Zr2NiPdSn2 [P-4m2]
functional: PW91
energy of mixing from ZrNiSn and ZrPdSn in the F-43m structure: 9.035 meV/atom